Calculated properties

Q: What does PBE+D3(BJ) give for ordered SnS₁.₇₅Se₀.₂₅ (Pm)?
A: The mass per unit volume is 4.682 g/cm^3, the average nearest-neighbor distance ⟨d_NN⟩ is 2.594 Å, the lattice constant a is 6.384 Å, the cell parameter along the b axis is 3.687 Å, the c lattice constant is 11.92 Å and the lattice angle β of the conventional cell is 100.3 deg.